Mo5 Nb7 (Cmmm, #65), substitutional vanadium impurity at the molybdenum site (next to 4 Mo and 4 Nb), 1-in-10 replacement
functional: HISS
average DOS within approximately ±0.4 eV of the Fermi level: 0.736 states/eV per atom

Mo1 Pt1 (Pmma, #51)
functional: MACE-MPA-0 (machine-learned potential)
formation energy per atom: -0.33 eV atom⁻¹